Simulation summary

Within r2SCAN meta-GGA, a Ga atom (with a share of the trapped electrons; neighbours O at 1.87, 1.90 and 1.91 Å; nearest metal Ga at 2.54 Å; 1.59 Å from the defect) at an O vacancy with one H 2.2 Å away (charge -1; as H on metal; the missing O was bonded to 2 Ga and 1 Zn; the metals nearest to the vacant site are Ga at 1.6 Å, Ga at 1.6 Å, Zn at 2.1 Å, Ga at 3.2 Å and Zn at 3.4 Å) in a-InGaZnO4 model prepared by cooling at 3 K/ps (remark: not checked against measurements; a learned potential made the glass; metals trap two of the electrons, and in HSE06 such forms are almost never as stable as charge +1; without the cell's charged background, about 0.2 eV higher per unit of positive charge; with the core hole its sign may differ) is found to have an initial-state contribution to the Ga 1s binding energy shift from the average over Ga atoms in the defect-free film of 0.13 eV and a Ga 1s binding energy shift without final-state effects, relative to the same atom in the absence of the defect of -0.03 eV.

Within r2SCAN meta-GGA, a Ga atom (bonded to 5 O; 3.23 Å from the defect) at an O vacancy (charge +2; the missing O was bonded to 3 Ga; nearest metals Ga at 2.1 Å, Ga at 2.1 Å, Ga at 2.2 Å, Ga at 3.1 Å and Ga at 3.1 Å) in amorphous Ga2O3 (remark: not checked against measurements; a learned potential made the glass; without the cell's charged background, about 0.2 eV higher per unit of positive charge; with the core hole its sign may differ) is found to have an initial-state contribution to the Ga 1s binding energy shift from the average over Ga atoms in the defect-free film of -0.03 eV and a Ga 1s binding energy shift without final-state effects, relative to the same atom in the absence of the defect of 0.25 eV.

A Ga atom (bonded to 4 O; 3.60 Å from the defect) at an O vacancy holding one H (charge -1; as H on metal; the missing O was bonded to 2 Ga and 1 Zn; nearest metals Ga at 1.6 Å, Zn at 1.7 Å, Ga at 1.9 Å, Ga at 2.9 Å and Zn at 3.4 Å) in amorphous In-Ga-Zn oxide (In:Ga:Zn = 1:3:2) was studied in r2SCAN meta-GGA (remark: not checked against measurements; a learned potential made the glass; it may ionize in a larger cell; metals trap two of the electrons, and in HSE06 such forms are almost never as stable as charge +1; without the cell's charged background, about 0.2 eV higher per unit of positive charge; with the core hole its sign may differ), where its initial-state contribution to the Ga 1s binding energy shift from the average over Ga atoms in the defect-free film equals -0.02 eV and its Ga 1s binding energy shift without final-state effects, relative to the same atom in the absence of the defect equals -0.15 eV.

Within r2SCAN meta-GGA, a Ga atom (bonded to 4 O; 3.82 Å from the defect) at an O vacancy (charge 0; the missing O was bonded to 2 In and 2 Ga; nearest metals In at 1.9 Å, Ga at 1.9 Å, Ga at 2.4 Å, In at 2.4 Å and In at 3.6 Å) in a-In–Ga–Zn–O with cation ratio In:Ga:Zn = 2:3:1 (remark: not checked against measurements; a learned potential made the glass; with the core hole its sign may differ) is found to have an initial-state contribution to the Ga 1s binding energy shift from the average over Ga atoms in the defect-free film of 0.10 eV and a Ga 1s binding energy shift without final-state effects, relative to the same atom in the absence of the defect of -0.14 eV.

Within r2SCAN meta-GGA, a Ga atom (bonded to 4 O; 3.62 Å from the defect) at an O vacancy (charge +2; the missing O was bonded to 3 Ga; nearest metals Ga at 1.9 Å, Ga at 1.9 Å, Ga at 2.1 Å, Ga at 3.2 Å and Zn at 3.5 Å) in amorphous Ga-Zn oxide (Ga:Zn = 2:1) (remark: not checked against measurements; a learned potential made the glass; includes a lasting rearrangement of the glass; without the cell's charged background, about 0.2 eV higher per unit of positive charge; with the core hole its sign may differ) is found to have an initial-state contribution to the Ga 1s binding energy shift from the average over Ga atoms in the defect-free film of 0.58 eV and a Ga 1s binding energy shift without final-state effects, relative to the same atom in the absence of the defect of 0.44 eV.

A Ga atom (bonded to 5 O; 3.85 Å from the defect) at an O vacancy holding two H (charge 0; as two H on metals; the missing O was bonded to 4 In; nearest metals In at 2.1 Å, In at 2.2 Å, In at 2.4 Å, In at 2.6 Å and In at 3.8 Å) in a-In–Ga–Zn–O with cation ratio In:Ga:Zn = 3:1:1 was studied in r2SCAN meta-GGA (remark: not checked against measurements; a learned potential made the glass; the structure isn't a minimum in HSE06; with the core hole its sign may differ), where its initial-state contribution to the Ga 1s binding energy shift from the average over Ga atoms in the defect-free film equals -0.04 eV and its Ga 1s binding energy shift without final-state effects, relative to the same atom in the absence of the defect equals -0.07 eV.

A Ga atom (bonded to 4 O; 3.80 Å from the defect) at interstitial H (charge -1; as H on metal; nearest metals In at 1.7 Å, Ga at 2.6 Å, In at 2.7 Å, Ga at 2.8 Å and Zn at 2.8 Å) in amorphous In-Ga-Zn oxide (In:Ga:Zn = 1:4:1) was studied in r2SCAN meta-GGA (remark: not checked against measurements; a learned potential made the glass; usually not the lowest form at this charge; without the cell's charged background, about 0.2 eV higher per unit of positive charge; with the core hole its sign may differ), where its initial-state contribution to the Ga 1s binding energy shift from the average over Ga atoms in the defect-free film equals 0.12 eV and its Ga 1s binding energy shift without final-state effects, relative to the same atom in the absence of the defect equals -0.10 eV.

Within r2SCAN meta-GGA, a Ga atom (neighbours O at 1.84, 1.85, 1.87 and 1.90 Å; nearest metal Ga at 2.80 Å; 1.93 Å from the defect) at an O vacancy (charge +2; the missing O was bonded to 2 Ga and 1 Zn; nearest metals Ga at 1.9 Å, Zn at 2.3 Å, Ga at 2.6 Å, Zn at 3.2 Å and Zn at 3.2 Å) in a-In–Ga–Zn–O with cation ratio In:Ga:Zn = 1:2:1 (remark: not checked against measurements; a learned potential made the glass; without the cell's charged background, about 0.2 eV higher per unit of positive charge; with the core hole its sign may differ) is found to have an initial-state contribution to the Ga 1s binding energy shift from the average over Ga atoms in the defect-free film of 0.85 eV and a Ga 1s binding energy shift without final-state effects, relative to the same atom in the absence of the defect of 0.91 eV.

A Ga atom (neighbours O at 1.82, 1.83, 1.86 and 1.88 Å; nearest metal Ga at 2.82 Å; 1.96 Å from the defect) at an O vacancy (charge +2; the missing O was bonded to 3 Ga; nearest metals Ga at 2.0 Å, Ga at 2.1 Å, Ga at 2.7 Å, Ga at 2.7 Å and Zn at 3.2 Å) in amorphous GaZnO_x (Ga/Zn = 5/1) was studied in r2SCAN meta-GGA (remark: not checked against measurements; a learned potential made the glass; without the cell's charged background, about 0.2 eV higher per unit of positive charge; with the core hole its sign may differ), where its initial-state contribution to the Ga 1s binding energy shift from the average over Ga atoms in the defect-free film equals 0.20 eV and its Ga 1s binding energy shift without final-state effects, relative to the same atom in the absence of the defect equals 0.78 eV.

Within r2SCAN meta-GGA, a Ga atom (bonded to 5 O; to 4 O without the defect; 3.98 Å from the defect) at an O vacancy (charge +2; the missing O was bonded to 1 In and 2 Ga; nearest metals In at 2.2 Å, Ga at 2.4 Å, Ga at 2.8 Å, In at 2.9 Å and In at 3.4 Å) in amorphous InGaO_x (In/Ga = 1/1) (remark: not checked against measurements; a learned potential made the glass; includes a lasting rearrangement of the glass; without the cell's charged background, about 0.2 eV higher per unit of positive charge; with the core hole its sign may differ) is found to have an initial-state contribution to the Ga 1s binding energy shift from the average over Ga atoms in the defect-free film of 0.21 eV and a Ga 1s binding energy shift without final-state effects, relative to the same atom in the absence of the defect of 0.08 eV.

Within r2SCAN meta-GGA, a Ga atom (bonded to 4 O; 3.68 Å from the defect) at interstitial H (charge -1; as a hydroxyl; nearest metals Ga at 2.2 Å, Ga at 2.4 Å, In at 2.7 Å, In at 3.0 Å and Ga at 3.2 Å) in amorphous InGaO_x (In/Ga = 1/5) (remark: not checked against measurements; a learned potential made the glass; metals trap two of the electrons, and in HSE06 such forms are almost never as stable as charge +1; includes a lasting rearrangement of the glass; without the cell's charged background, about 0.2 eV higher per unit of positive charge; with the core hole its sign may differ) is found to have an initial-state contribution to the Ga 1s binding energy shift from the average over Ga atoms in the defect-free film of 0.35 eV and a Ga 1s binding energy shift without final-state effects, relative to the same atom in the absence of the defect of 0.22 eV.

Within r2SCAN meta-GGA, a Ga atom (bonded to 5 O; 2.59 Å from the defect) at an O vacancy holding one H (charge -1; as H on metal; the missing O was bonded to 2 Ga; nearest metals Ga at 1.4 Å, Ga at 1.7 Å, Ga at 2.6 Å, In at 2.9 Å and In at 3.5 Å) in amorphous InGaO_x (In/Ga = 1/2) (remark: not checked against measurements; a learned potential made the glass; metals trap two of the electrons, and in HSE06 such forms are almost never as stable as charge +1; without the cell's charged background, about 0.2 eV higher per unit of positive charge; with the core hole its sign may differ) is found to have an initial-state contribution to the Ga 1s binding energy shift from the average over Ga atoms in the defect-free film of -0.12 eV and a Ga 1s binding energy shift without final-state effects, relative to the same atom in the absence of the defect of -0.03 eV.

Within r2SCAN meta-GGA, a Ga atom (bonded to 4 O; 3.36 Å from the defect) at an O vacancy with one H 4.4 Å away (charge +1; as H on metal; the missing O was bonded to 1 In and 2 Ga; the metals nearest to the vacant site are Ga at 2.1 Å, Ga at 2.5 Å, In at 2.7 Å, In at 3.1 Å and Ga at 3.2 Å) in amorphous In-Ga oxide (In:Ga = 2:1) (remark: not checked against measurements; a learned potential made the glass; without the cell's charged background, about 0.2 eV higher per unit of positive charge; with the core hole its sign may differ) is found to have an initial-state contribution to the Ga 1s binding energy shift from the average over Ga atoms in the defect-free film of 0.04 eV and a Ga 1s binding energy shift without final-state effects, relative to the same atom in the absence of the defect of 0.14 eV.

Within r2SCAN meta-GGA, a Ga atom (bonded to 4 O; 2.73 Å from the defect) at interstitial H (charge +1; as a hydroxyl; nearest metals Ga at 2.4 Å, In at 2.6 Å, Ga at 2.7 Å, Ga at 2.7 Å and In at 3.2 Å) in amorphous In-Ga-Zn oxide (In:Ga:Zn = 3:2:1) (remark: not checked against measurements; a learned potential made the glass; without the cell's charged background, about 0.2 eV higher per unit of positive charge; with the core hole its sign may differ) is found to have an initial-state contribution to the Ga 1s binding energy shift from the average over Ga atoms in the defect-free film of 0.28 eV and a Ga 1s binding energy shift without final-state effects, relative to the same atom in the absence of the defect of 0.16 eV.

A Ga atom (bonded to 4 O; 3.48 Å from the defect) at interstitial H (charge +1; as a hydroxyl; nearest metals Ga at 2.5 Å, Zn at 2.6 Å, Zn at 2.7 Å, Ga at 2.8 Å and Zn at 3.0 Å) in amorphous Ga-Zn oxide (Ga:Zn = 1:2) was studied in r2SCAN meta-GGA (remark: not checked against measurements; a learned potential made the glass; includes a lasting rearrangement of the glass; without the cell's charged background, about 0.2 eV higher per unit of positive charge; with the core hole its sign may differ), where its initial-state contribution to the Ga 1s binding energy shift from the average over Ga atoms in the defect-free film equals -0.17 eV and its Ga 1s binding energy shift without final-state effects, relative to the same atom in the absence of the defect equals 0.06 eV.